* KPb2Br5 [I4/mcm]: r2SCAN+rVV10 energy of formation -1.30 eV per atom
* Ag2NiO2 [C2/m]: r²SCAN energy of formation -0.61 eV per atom